| Crystal | Symmetry | Functional | Remark | Result |
|---|---|---|---|---|
| CsZnP | P-6m2, hexagonal | HSE06 | - | me* 0.21 m0 |
| TaNb5C3 | R3, rhombohedral | r2SCAN | - | phonon-limited basal-plane resistivity at 300 K 22.78 μΩ-cm; c-axis resistivity due to electron-phonon scattering at 300 K 18.71 μΩ-cm; electron-phonon interaction constant lambda 0.207; 300 K electron mean free path 13.48 nm |
| TiCu2Al3 | P4/mmm, tetragonal | HISS | - | density of states within about 0.2 eV of the Fermi energy 0.235 states/eV per atom |
| Sc2CuSi2 | P4/mbm, tetragonal | HSE06 | - | enthalpy of formation -0.72 eV per atom |
| Hf2Ta2CN3 | Pmmm | LAK | doubtful: it includes the strain energy of another functional's geometry | enthalpy of formation -1.28 eV per atom |
| Au2HgGeTeSSe2 | P1, triclinic | HISS | doubtful: it relaxed to a cell whose proportions differ from the given one's by over 8% | me* 0.32 m0 |
| TaW3 | P2/m, monoclinic | PBEsol | - | Poisson's ratio (Voigt–Reuss–Hill average) 0.303; speed of sound (longitudinal, polycrystalline) 5.000 km/s; transverse acoustic velocity vT in polycrystalline form 2.656 km/s; θD^el 350.2 K |
| CaTiGa | P4/nmm, tetragonal | PET-MAD-S 1.6 (machine-learned potential) | without LO-TO splitting | highest optical phonon frequency at Γ 260 cm⁻¹ |